First-principles data

We ran DD-RSH-CAM on the point defect C_Cd in wurtzite CdS and found that its nearest-neighbor C-S distance (charge state +2) is 1.71 Å, its displacement of C from the lattice site in charge state +2 is 0.95 Å, its nearest-neighbor C-S distance (charge state +1) is 1.76 Å, its displacement of C from the lattice site in charge state +1 is 0.88 Å, its nearest-neighbor C-S distance (charge state 0) is 1.75 Å and its displacement of C from the lattice site in charge state 0 is 0.97 Å.
When C on W's site in 2H-WS2 (space group P63/mmc) is calculated with r2SCAN+rVV10, the nearest-neighbor C-S distance (charge state 0) is 1.79 Å and the displacement of C from the lattice site in charge state 0 is 1.18 Å.